Simulation summary

## LaBiIrO6 [Pc]
r²SCAN results
calculated minimum direct band gap: 0.61 eV

## RhPtAg2Zn4 [P4/mmm]
the learned potential PET-MAD, at its own relaxed structure and not DFT's results
mean atomic volume of the MLFF-optimized structure: 14.66 A^3/atom
formation energy from a machine learning potential at its own optimized geometries: -0.334 eV per atom
MLIP energy above competing phases (MLIP-relaxed structures): 25 meV per atom

## FeSb2Se4 [C2/m]
r2SCAN+rVV10 results
volume per atom: 25.4 A^3/atom

## NaTl2MoF6 [Fm-3m]
r2SCAN+U results
remark: the magnetic order is undecided
volume magnetization μ_0M: 0.22 T
energy of the lowest non-ferromagnetic order relative to the ferromagnetic state: 0.0 meV per magnetic atom

## Mo9P [P4/m]
PBE results
formation energy from the elements: -0.01 eV per atom

## Sc2InCl2F5 [I4/mmm]
r2SCAN+rVV10 results
volume per atom: 19.1 A^3/atom

## BaRuP [P213]
r2SCAN+rVV10 results
formation energy from the elements: -0.73 eV per atom

## TlAgF2 [C2/c]
r2SCAN+rVV10 results
volume per atom: 16.3 A^3/atom